r2SCAN+rVV10 run on H4GeNCl3 [R3, #146] finished: density = 2.126 g/cm³, mean distance to the nearest neighbour = 1.607 Å, lattice constant a = 7.076 Å, lattice constant c = 10.65 Å, mean distance from the Ge site to its 3 nearest neighbours = 2.364 Å
DFT (PBEsol) run on W3Pt [Pm-3n] finished: density = 19.96 g/cm³, mean distance to the nearest neighbour = 2.568 Å, lattice constant a = 4.990 Å, mean distance from the W site to its 14 nearest neighbours = 2.899 Å
r2SCAN meta-GGA run on Sn3Ge12C [P3m1] finished: density = 5.419 g/cm³, mean distance to the nearest neighbour = 2.419 Å, lattice constant a = 4.052 Å, lattice constant c = 26.72 Å, mean distance from the C site to its 4 nearest neighbours = 2.293 Å
DFT (PBEsol) run on MgLu2S3 [P-3m1, #164] finished: density = 7.074 g/cm³, mean distance to the nearest neighbour = 2.593 Å, lattice constant a = 3.709 Å, lattice constant c = 9.267 Å, mean distance from the Lu site to its 6 nearest neighbours = 2.662 Å